First-principles data

Formula & Space group & System & Functional & Remark & Result \\
\hline
Mg6VFeO8 & P4/mmm & Va_Mg[0] (site 1 of 3), 32-atom cell, from the pure elements & LDA & doubtful: it includes the strain energy of another functional's geometry & defect formation energy 2.89 eV \\
BaSrPt & P3m1 & (11-20) surface, 11.0 Å film & rev-vdW-DF2 & - & density of electronic states g(E) within roughly 0.2 eV on either side of the Fermi level 0.473 states/eV per atom \\
Nb4O5 & P4_2/nmc & Sb_Nb, 1 in 16 & vdW-DF-cx & - & density of electronic states g(E) within roughly 0.4 eV on either side of the Fermi level 0.347 states/eV per atom \\
AgGaTe2 & R3m & (11-20) facet, 11.1 Å film & HISS+SOC & - & ionization energy 5.41 eV \\
Zr2NiS4 & Cm & (010) facet, 5.5 Å film & HSE06 & - & calculated min. direct gap 0.898 eV \\
MnFeSn4 & I422 & (100) facet, 12.9 Å film & LDA & - & magnetic moment 0.59 μB/atom \\
MgGeAsP & I2_12_12_1 & - & HSE06 & - & formation energy per atom -0.37 eV/atom \\
NbWMo14 & P4/mmm & Nb_Mo[0] (site 2 of 5), 32-atom cell, from the pure elements & r2SCAN & - & defect formation energy -0.44 eV \\